DFT results

Hole carriers in trigonal Ba<sub>3</sub>Ga<sub>3</sub>O<sub>14</sub>Si<sub>2</sub>Ta in P321, No. 150 was studied in HSE06 with spin–orbit coupling, where its Seebeck coefficient at 600 K (doping 1e+18 per cm³) equals 766 μV/K, its Seebeck coefficient at 600 K (doping 1e+19 per cm³) equals 568 μV/K, its Seebeck coefficient at 600 K (doping 1e+20 per cm³) equals 370 μV/K and its Seebeck coefficient at 600 K (doping 1e+21 per cm³) equals 174 μV/K.
orthorhombic Ca<sub>3</sub>F<sub>2</sub>Sn in Cmcm, No. 63 was studied in DFT-r2SCAN, where its highest polar longitudinal frequency equals 407 cm-1.